{"formula": "Ag2BeSnTe4", "sg": "I-4", "case": "wavelength: 850, thickness: 800, diameter: 10, bias: 2.8, gap: HSE06, bands: hse06, electron mobility: 1100", "xc": "HSE06, with r2SCAN's spin-orbit correction", "remark": "with an input set by hand", "calculated band gap energy Eg of the photodiode material [eV]": 0.93}
{"formula": "CaBiSe2Br", "sg": "C2/m", "case": "wavelength: 355, thickness: 2000, diameter: 80, bias: 5, gap: HSE06, bands: semilocal, electron mobility: 30", "xc": "HSE06, with r2SCAN's spin-orbit correction", "remark": "with an input set by hand", "calculated band gap energy Eg of the photodiode material [eV]": 1.78}
{"formula": "Ca3Ga3N5", "sg": "P-1", "xc": "HSE06, with r2SCAN's spin-orbit correction", "calculated band gap energy Eg of the photodiode material [eV]": 2.92}
{"formula": "Sr2P2S6", "sg": "P21/c", "xc": "HSE06, with r2SCAN's spin-orbit correction", "calculated band gap energy Eg of the photodiode material [eV]": 4.27}
{"formula": "Hg3HfSe2Cl6", "sg": "P21/c", "xc": "HSE06, with r2SCAN's spin-orbit correction", "calculated band gap energy Eg of the photodiode material [eV]": 3.95}
{"formula": "Mg3CdO4", "sg": "Cm", "xc": "HSE06, with r2SCAN's spin-orbit correction", "calculated band gap energy Eg of the photodiode material [eV]": 3.38}
{"formula": "Ca2HfO4", "sg": "Pbam", "xc": "HSE06, with r2SCAN's spin-orbit correction", "calculated band gap energy Eg of the photodiode material [eV]": 5.46}
{"formula": "matlockite-type NdOCl", "case": "wavelength: 160, thickness: 2000, diameter: 50, bias: 3, gap: HSE06, bands: semilocal", "xc": "HSE06, without spin-orbit coupling", "remark": "4f levels left out", "calculated band gap energy Eg of the photodiode material [eV]": 6.06}
{"formula": "AgZn2GaSe4", "sg": "I-42m", "xc": "HSE06, with r2SCAN's spin-orbit correction", "calculated band gap energy Eg of the photodiode material [eV]": 1.76}
{"formula": "larnite (Ca2SiO4)", "xc": "HSE06, without spin-orbit coupling", "calculated band gap energy Eg of the photodiode material [eV]": 6.64}
{"formula": "Zr3SnO8", "sg": "P-1", "case": "wavelength: 193, thickness: 1000, diameter: 30, bias: 2, gap: HSE06, bands: semilocal", "xc": "HSE06, with r2SCAN's spin-orbit correction", "calculated band gap energy Eg of the photodiode material [eV]": 4.90}
{"formula": "Bi2SeS2", "sg": "Pnma", "case": "wavelength: 940, thickness: 800, diameter: 10, bias: 2.8, gap: HSE06, bands: hse06", "xc": "HSE06, with r2SCAN's spin-orbit correction", "calculated band gap energy Eg of the photodiode material [eV]": 1.19}
{"formula": "HgAsP", "sg": "R3m", "xc": "HSE06, with r2SCAN's spin-orbit correction", "calculated band gap energy Eg of the photodiode material [eV]": 0.83}
{"formula": "Ba6ZrO8", "sg": "Fm-3m", "xc": "HSE06, with r2SCAN's spin-orbit correction", "calculated band gap energy Eg of the photodiode material [eV]": 3.92}
{"formula": "AgMgGaTe3", "sg": "Cm", "xc": "HSE06, with r2SCAN's spin-orbit correction", "calculated band gap energy Eg of the photodiode material [eV]": 0.96}
{"formula": "stannite Cu2ZnSiTe4", "sg": "I-42m", "xc": "HSE06, with r2SCAN's spin-orbit correction", "calculated band gap energy Eg of the photodiode material [eV]": 0.87}
{"formula": "MgSiO3", "sg": "P-1", "xc": "HSE06, without spin-orbit coupling", "calculated band gap energy Eg of the photodiode material [eV]": 6.30}
{"formula": "SiSe", "sg": "P21/c", "case": "wavelength: 940, thickness: 600, diameter: 5, bias: 1.2, gap: HSE06, bands: hse06", "xc": "HSE06, with r2SCAN's spin-orbit correction", "calculated band gap energy Eg of the photodiode material [eV]": 1.02}
{"formula": "NaCd2BO4", "sg": "I-42m", "xc": "HSE06, with r2SCAN's spin-orbit correction", "calculated band gap energy Eg of the photodiode material [eV]": 2.74}
{"formula": "Ba3Sc2O5Cl2", "sg": "I4/mmm", "xc": "HSE06, with r2SCAN's spin-orbit correction", "calculated band gap energy Eg of the photodiode material [eV]": 5.20}
{"formula": "InSb3S6", "sg": "P21/m", "xc": "HSE06, with r2SCAN's spin-orbit correction", "calculated band gap energy Eg of the photodiode material [eV]": 1.05}
{"formula": "Ge3WO6", "sg": "C2/c", "xc": "HSE06, with r2SCAN's spin-orbit correction", "calculated band gap energy Eg of the photodiode material [eV]": 3.39}
{"formula": "CuAlTe2", "sg": "I-42d", "case": "wavelength: 580, thickness: 600, diameter: 10, bias: 0.5, gap: HSE06, bands: semilocal, shift: -0.27", "xc": "HSE06, with r2SCAN's spin-orbit correction and a shift set by hand", "remark": "with an input set by hand", "calculated band gap energy Eg of the photodiode material [eV]": 1.85}
{"formula": "alpha-B6O", "xc": "HSE06, without spin-orbit coupling", "calculated band gap energy Eg of the photodiode material [eV]": 2.81}